First-principles data

Compound, Case, Method, Nearest Cu neighbor distance of the Co solute [Å], Bader charge of the Co solute [e], Hirshfeld magnetic moment of the Co solute [μ_B], Voronoi polyhedral volume of the Co solute atom [Å³]
Co solute at the Σ9 (111)/(-1-15)[1-10] asymmetric tilt GB in fcc Cu, "energetically preferred site, 1.00 nm² of boundary area per solute atom", r²SCAN, 2.43, 0.20, 1.86, 11.9